Computed values

Formula  Space group  Method  Result
LiPa$_5$S$_8$  No. 5  DFT (r2SCAN)  nearest-neighbour Li–S distance 2.65 angstrom; nearest-neighbour Pa–S distance 2.74 angstrom
Rb2NaAlH6  Fm-3m  DFT (r2SCAN)  nearest-neighbour Al–H distance 1.78 angstrom; nearest-neighbour Na–H distance 2.36 angstrom; nearest-neighbour Rb–H distance 2.94 angstrom